Computed values

r2SCAN+U gives BiCoO3 (Pnma) a density of 8.90 g/cm³ and an energy above competing phases of 102 meV/atom. r²SCAN predicts that Mn<sub>2</sub>CoGe (Imm2) has a density of 7.65 g/cm³, a cohesive energy of 3.90 eV/atom and a states at Fermi level of 0.56 per eV per atom. r²SCAN gives CaSbO<sub>2</sub>Cl (Cmcm) a density of 4.42 g/cm³, an energy above competing phases of -39 meV/atom and a cohesive energy of 4.60 eV/atom. r²SCAN predicts that Ta<sub>4</sub>VC<sub>5</sub> (I4/mmm) has a density of 12.82 g/cm³, an energy above competing phases of 30 meV/atom, a cohesive energy of 8.10 eV/atom and a states at Fermi level of 0.38 per eV per atom.